crystal  symmetry  system  functional  remark  result
SrCa2PN  Cc  -  PBEsol  -  volume 21.9 Å³/atom
BaPtBi  P2_13  wavelength: 633, thickness: 10  PBEsol  -  chroma C* 3; planar-surface αs 53 %; light transmittance τv of a layer of thickness 10 nm under daylight illumination 38 %; width of the hyperbolic energy window 0.00 eV; polarised reflectance contrast ΔR at 633 nm 0 points; average 400–700 nm optical absorption per particle volume for a small spherical nanoparticle in water 18.6 μm² per μm³
LiTi2Zn2Al  P4/mmm  -  r²SCAN  -  net spin moment 0.00 μB/atom
Rb2C3O3  P-62m  -  r²SCAN  without LO-TO splitting  highest optical phonon frequency at Γ 1826 cm⁻¹